Sn$_2$ZnCdCs$_4$ [C2/m] by SG4 => transverse elastic wave velocity in the polycrystal 1.039 km/s, elastic Debye temperature θ$_D$ 98.65 K